First-principles data

| Compound | Space group | Functional | Result |
|---|---|---|---|
| tetragonal Ba5 O21 Tm8 Zn4 | I4/m, no. 87 | r²SCAN | rms vibrational amplitude of oxygen in the c direction at 298 K 0.080 angstrom; root-mean-square displacement of oxygen perpendicular to the c axis at 298 K 0.081 angstrom |
| orthorhombic Ca1 Mg14 Ni1 O16 | Pmmm, no. 47 | r²SCAN+U | r.m.s. amplitude of vibration of nickel parallel to the a axis at 298 K 0.061 angstrom; root-mean-square displacement of nickel atoms along b at 298 K 0.052 angstrom; rms vibrational amplitude of nickel in the c direction at 298 K 0.063 angstrom; r.m.s. amplitude of vibration of oxygen parallel to the a axis at 298 K 0.065 angstrom; root-mean-square displacement of oxygen atoms along b at 298 K 0.065 angstrom; rms vibrational amplitude of oxygen in the c direction at 298 K 0.065 angstrom |